First-principles data

- tetragonal VCuAl2 in P4/mmm, tetragonal: PBEsol enthalpy of formation -0.3 eV per atom
- BaSrAl4O8 in P1: rigid-ion Morse (force field) bulk modulus B 66 GPa
- TiCoPtGa in I-4m2: PBEsol average volume per atom 13 Å³ per atom
- monoclinic Ba2CuAgO3 in Cm, monoclinic: AK13 average high-frequency dielectric constant 3.849, n_∞ (orientational average) 1.962
- tetragonal ZrPdAg in P4/nmm, tetragonal: PBEsol electronic DOS in a window of about ±0.2 eV centered on the Fermi energy 0.643 states/eV per atom, G_VRH 44.38 GPa, Hill-averaged Young's modulus 119.8 GPa, elastic stiffness constant C11 158.4 GPa, elastic stiffness constant C12 132.8 GPa, elastic stiffness constant C13 107.7 GPa
- trigonal Ge3SeS5 in P3m1, trigonal, cell parameters taken from Pt3SeS5: r2SCAN+D3(BJ) average distance from each atom to its closest neighbor 2.456 Å, average of the 6 shortest interatomic distances from the Ge site 2.461 Å
- FrRbSeS3 in Cm: PBEsol (remark: doubtful: the cell and its end members may not have kept one structure) alloy formation enthalpy from the C2/m parent compounds FrRbSe4 and FrRbS4 10.88 meV atom⁻¹
- rhombohedral CdSiBr6 in R-3, rhombohedral: SG4 lowest optical-branch frequency at the BZ center (negative for an imaginary mode) 45.64 cm⁻¹
- tetragonal Ga2AlAs3 in I-4m2, tetragonal, cell parameters taken from Ga2AlP3: evGW0@r2SCAN calculated minimum direct band gap 2.148 eV
- tetragonal lithium peroxide (LiO) in P4_2/mmc, tetragonal: r2SCAN (remark: doubtful) unscreened plasma energy in the basal plane 1.175 eV
- CdZn4Se4Te in Imm2, at 1 GPa: Stillinger-Weber (force field) average volume per atom 24 Å³ per atom
- Al5P3As2 in R3m: r2SCAN lowest optical-branch frequency at the BZ center (negative for an imaginary mode) 60.07 cm⁻¹, direction-averaged lattice contribution to the thermal conductivity at room temperature 52.94 W/(m K), 300 K lattice thermal conductivity (LTC) transverse to the c axis 63.34 W/(m K), lattice thermal conductivity (κ_xx + κ_yy + κ_zz)/3 at room temperature with one isotope per element 52.94 W/(m K)
- rhombohedral Lu2AsBi in R-3m, rhombohedral: MACE-MPA-0 (machine-learned potential) G_VRH 36.64 GPa, Hill-averaged Young's modulus 92.62 GPa, elastic stiffness constant C11 104.2 GPa, elastic stiffness constant C12 35.63 GPa, elastic stiffness constant C13 50.89 GPa, elastic stiffness constant C33 107.8 GPa
- hexagonal CoPd5 in P-62m, hexagonal, (10-10) plane strained biaxially by +2.25%: optB88-vdW+SOC net magnetization 0.6 Bohr magnetons per atom
- rhombohedral NaEuS2 in R-3m, rhombohedral: r2SCAN electronic DOS in a window of about ±0.4 eV centered on the Fermi energy 0.567 states/eV per atom, spin polarization ratio near the Fermi energy 93.10 %, largest local magnetic moment (spin contribution) 6.359 μB
- hexagonal Ca3NBi in P6_3/mmc, hexagonal: WC calculated minimum direct band gap 0.299 eV
- Mg3Sb2 in P-3m1, +1.5% uniaxial strain along [0001], other dimensions held: PBEsol+D3 calculated minimum direct band gap 1.255 eV
- orthorhombic Ti3Ga5 in Pmmm, orthorhombic: MACE-MPA-0 (machine-learned potential) lowest optical-branch frequency at the BZ center (negative for an imaginary mode) 101.9 cm⁻¹
- Rb2ZnGeSe4 in I-42m: HSE06 calculated bandgap energy 2.7 eV
- trigonal LuSnSbO6 in P312, trigonal: LDA (remark: doubtful: it includes the strain energy of another functional's geometry) enthalpy of formation -2.5 eV per atom
- rhombohedral CaZnSi2 in R-3m, rhombohedral: LDA average volume per atom 18 Å³ per atom
- monoclinic CoSnSi in P2_1/m, monoclinic: PBEsol longitudinal sound speed in the polycrystalline material 5.031 km/s, transverse wave speed c_T in a polycrystalline solid 2.515 km/s, θ_D from elastic constants 337.0 K
- tetragonal Si5C3Ge2 in I-4m2, tetragonal, (001) plane strained biaxially by +0.8%: GFN1-xTB (tight binding) calculated bandgap energy 0.4 eV
- monoclinic MnAsS4 in C2/m, monoclinic: r2SCAN+rVV10 (remark: without LO-TO splitting) highest optical phonon frequency at Γ 382 cm⁻¹